Calculated properties

[PET-OMat-S+D3(BJ) (machine-learned potential)] Ga2In2AsSb3 (Pm), -2% biaxial strain in the (100) plane: energy relative to the unstrained cell = 7.922 meV/atom, mean in-plane stress, positive in tension = -2.159 GPa
[PBE+D3(BJ)] SnHfS2Se2 (P2/m), biaxial ε_∥ = +3%, (100) plane: energy relative to the unstrained cell = 15.07 meV/atom, mean in-plane stress, positive in tension = 3.343 GPa
[GFN1-xTB (tight binding)] Pb5STe4 (I4/mmm), (001) plane strained biaxially by +2%, remaining dimensions unchanged: energy relative to the unstrained cell = 17.94 meV/atom, mean in-plane stress, positive in tension = 4.853 GPa
[MEAM (force field)] Co3Fe (P4/mmm), (001) plane strained biaxially by +2%, remaining dimensions unchanged: energy relative to the unstrained cell = 11.11 meV/atom, mean in-plane stress, positive in tension = 7.453 GPa
[RPBE] CuAgCl2 (P3m1), biaxial ε_∥ = +2.4%, (0001) plane: energy relative to the unstrained cell = 2.978 meV/atom, mean in-plane stress, positive in tension = 0.718 GPa
[PET-MAD-S 1.6 (machine-learned potential)] C15 Laves phase BaPd2 (Fd-3m), +1.6% biaxial strain in the (001) plane: energy relative to the unstrained cell = 1.390 meV/atom, mean in-plane stress, positive in tension = 0.820 GPa
[r²SCAN] Hf2ZnMgO6 (R3), biaxial ε_∥ = -0.5%, (11-20) plane: energy relative to the unstrained cell = 0.630 meV/atom, mean in-plane stress, positive in tension = -1.609 GPa
[optB88-vdW] ZrHf3O8 (Amm2), under uniaxial strain of +1.6% in the [100] direction: energy relative to the unstrained cell = 2.016 meV/atom, uniaxial stress, positive in tension = 3.598 GPa
[PET-MAD-S 1.6 (machine-learned potential)] SnGe7Si2 (R3m), -1% biaxial strain in the (0001) plane: energy relative to the unstrained cell = 2.135 meV/atom, mean in-plane stress, positive in tension = -1.474 GPa
[PET-OMAD-S (machine-learned potential)] ZrPtSSe3, two-dimensional (2D) nanosheet, both in-plane lattice constants changed by -0.75%: energy relative to the unstrained cell = 0.973 meV/atom, mean in-plane stress, positive in tension = -0.576 N/m
[PET-OMat-S (machine-learned potential)] VHfN2 (P-6m2), biaxial ε_∥ = +2.4%, (0001) plane: energy relative to the unstrained cell = 17.09 meV/atom, mean in-plane stress, positive in tension = 11.00 GPa
[PET-OMat-S (machine-learned potential)] Zn5MnO6 (P3m1), under uniaxial strain of +3% in the [11-20] direction: energy relative to the unstrained cell = 3.983 meV/atom, uniaxial stress, positive in tension = 3.309 GPa